DFT results

| Crystal | Space group | Case | Method | Remark | Result |
|---|---|---|---|---|---|
| Au4PdY | F-43m | - | WC | doubtful: it includes the strain energy of another functional's geometry | ΔE relative to R3m 64.80 meV per atom |
| SnHfGe2O8 | C2/m | - | DFT-HSE06 | - | calculated lowest direct bandgap 3.725 eV |
| Al4In2P5Sb | P3m1 | +1.5% biaxial strain in the (10-10) plane | vdW-DF-cx | doubtful: the gap is so narrow that the bands may be crossed or inverted | calculated energy gap 0.13 eV |
| lanthanum hexaboride | Pm-3m | - | rSCAN | - | mean density of states in a window of roughly ±0.2 eV centred on EF 0.124 states/eV per atom |
| Ta2Mo5 | R-3m | - | AM05 | - | formation energy per atom -0.14 eV/atom |
| Hf2NbCr3N6 | P3m1 | - | MACE-MPA-0 (machine-learned potential) | - | volume per atom 9.9 Å³ per atom |
| RhCuCs2F6 | Fm-3m | - | DFT-HSE06 | - | volume per atom 16.3 Å³ per atom |
| Zn7SrO8 | P3m1 | - | rigid-ion Morse (force field) | - | VRH shear modulus G 25.73 GPa; Young's modulus (Voigt–Reuss–Hill average) 72.16 GPa; C11 157.2 GPa; C12 114.5 GPa; C13 101.5 GPa; C33 158.6 GPa |